Calculated properties

Calculations on MgSn2Zn3S3Se3 (No. 157) with PET-OMat-S (machine-learned potential) (remark: doubtful: the cell and its end members may not have kept one structure) yield a mixing energy relative to MgZnSSe and SnZnSSe in the P3m1 structure of 57.50 meV/atom.